Calculated properties

PET-OMat-S (machine-learned potential) gives Ge₂Bi₂S₅ (Cm, #8) a formation energy of -0.26 eV/atom.